Crystal & Space group & Case & Theory & Remark & Result \\
\hline
C17H21N & P-1 & - & r2SCAN+rVV10 & - & conduction-band density-of-states effective mass 13 m₀; effective density of states at the conduction band edge at 300 K 1.1e+21 cm⁻³; E_CB2 − E_CB1 0.00 eV; hole eff. mass 11 m₀; density of states effective mass of holes 6.7 m₀; effective DOS Nv (T = 300 K) 4.4e+20 cm⁻³ \\
Y2RuGa8 & P4/mmm & - & r2SCAN meta-GGA & - & C11 169 GPa; C12 33.0 GPa; C13 52.9 GPa; C33 161 GPa; C44 54.8 GPa; C66 42.3 GPa \\
U2HfSe6 & C2/m & - & r2SCAN+rVV10 & - & average Bader charge of U 1.96 e; average Bader charge of Hf 2.09 e; average Bader charge of Se -1.00 e \\
La6FeTe2 & P-62m & - & r2SCAN+rVV10 & - & modulus of the Fe atomic spin moment with SO coupling 2.54 μ_B \\
Ca2RuAgN & P4/mmm & - & r2SCAN meta-GGA & - & average Bader charge of Ca 1.38 e; average Bader charge of Ru -0.27 e; average Bader charge of Ag -1.03 e; average Bader charge of N -1.46 e \\
KAgHfCl6 & P-31c & - & r2SCAN+rVV10 & - & conduction-band density-of-states effective mass 4.9 m₀; effective density of states at the conduction band edge at 300 K 2.7e+20 cm⁻³; E_CB2 − E_CB1 0.00 eV; hole eff. mass 18 m₀; density of states effective mass of holes 24 m₀; effective DOS Nv (T = 300 K) 2.9e+21 cm⁻³ \\
Ba4CaSn3O12 & Im-3m & 119Sn Mössbauer spectrum & r2SCAN meta-GGA & - & isomer shift (IS) at the Sn site relative to CaSnO3 or SnO2 0.17 mm/s; Mössbauer quadrupole splitting of tin 1.52 mm/s; electric field gradient Vzz at Sn -18.3 ×10²¹ V/m²; electric field gradient asymmetry η at the tin nucleus 0.00 \\
MgAg6Ga & P-1 & - & r2SCAN meta-GGA & - & ε2 at 0.5 eV excluding the intraband (Drude) term 110; ε2 at 0.75 eV excluding the intraband (Drude) term 75; ε2 at 1 eV excluding the intraband (Drude) term 49; ε2 at 1.25 eV excluding the intraband (Drude) term 28; ε2 at 1.5 eV excluding the intraband (Drude) term 16; ε2 at 2 eV excluding the intraband (Drude) term 7.4 \\
Sr2Ca2Ni3C5 & C2/m & - & r2SCAN meta-GGA & - & average volume per atom 16.5 Å³/atom \\
Fe2Pd7Pt2 & P-1 & - & r2SCAN meta-GGA & - & net magnetic moment μ 0.89 μ_B/atom \\
CsPb(BF4)3 & Cm & - & r2SCAN meta-GGA & - & 2p orbital population per B atom (occupied states) 0.8; centre of gravity of the occupied B 2p states with respect to the top of the valence band -4.40 eV; 2p orbital population per F atom (occupied states) 5.5; centre of gravity of the occupied F 2p states with respect to the top of the valence band -2.18 eV \\
MgNiRuSn & F-43m & - & r2SCAN meta-GGA & - & mean Bader atomic volume of magnesium 5.1 Å^3; mean Bader atomic volume of nickel 15.3 Å^3; mean Bader atomic volume of ruthenium 21.3 Å^3; mean Bader atomic volume of tin 17.9 Å^3 \\
PtAu2F6 & P21/c & - & r2SCAN+rVV10 & - & 5d orbital population per Pt atom (occupied states) 7.4; centre of gravity of the occupied Pt 5d states with respect to the top of the valence band -4.72 eV; 5d orbital population per Au atom (occupied states) 9.6; centre of gravity of the occupied Au 5d states with respect to the top of the valence band -2.34 eV; 2p orbital population per F atom (occupied states) 5.5; centre of gravity of the occupied F 2p states with respect to the top of the valence band -5.43 eV \\
Y3Ag2 & I4/mmm & - & r2SCAN meta-GGA & metallic, and in good metals electrons carry most of the heat & ratio of bulk to shear moduli (K/G) 1.92; compressional wave velocity 4.10 km/s; transverse acoustic velocity 2.27 km/s; average speed of sound 2.53 km/s; TD 255 K; κ_min 0.55 W/mK \\
Rb2Mg5Tl3 & I4/mmm & - & r2SCAN meta-GGA & - & bulk resistivity times mean free path along the axis where the product is largest 63.8 ×10⁻¹⁶ Ω m² \\
SrIrGa5 & P4/mmm & - & r2SCAN meta-GGA & - & distance between the nearest iridium and gallium atoms 2.57 Å; Ga–Ga nearest-neighbor distance 2.64 Å; distance between the nearest strontium and gallium atoms 3.11 Å \\
Cs3Bi2Br6Cl3 & P-3m1 & - & r2SCAN+rVV10 & - & average volume per atom 35.9 Å³/atom \\
Bi3AlTe6 & Cmc21 & - & r2SCAN shifted to the HSE06 gap with spin–orbit coupling & - & zero-frequency electronic refractive index 5.23; ε∞ 27.4; refractive index at 589 nm 3.43; double refraction at long wavelengths 0.905; optical anisotropy Δn (589 nm) 0.170; direct-transition absorption onset at α = 1 × 10⁴ cm⁻¹ 0.59 eV \\
La2RuCuN & P4/mmm & - & r2SCAN meta-GGA & - & average Bader charge of La 1.45 e; average Bader charge of Ru -0.41 e; average Bader charge of Cu -1.02 e; average Bader charge of N -1.48 e \\
C16H38I2N4O2 & P-1 & - & r2SCAN+rVV10 & - & bulk modulus B0 13 GPa \\
Na4GeSe4·14H2O & C2 & - & r2SCAN+rVV10 & - & electric field gradient Vzz at Ge 1.52 ×10²¹ V/m²; electric field gradient asymmetry η at the germanium nucleus 0.48; Ge quadrupolar coupling magnitude 7.21 MHz; highest Ge NQR frequency 1.18 MHz \\
Ca2Pd3AuSn4 & P-4m2 & - & r2SCAN meta-GGA & - & ΔHf -0.65 eV/atom \\
Sr2Pt2Ge & Fdd2 & - & r2SCAN meta-GGA & - & average volume per atom 23.7 Å³/atom \\
LiTl3Zr2S6 & C2/m & - & r2SCAN shifted to the HSE06 gap & - & refractive index for 589 nm light polarised parallel to the a-axis 3.18; refractive index nb at 589 nm 3.20; refractive index along c* at a wavelength of 589 nm 3.57 \\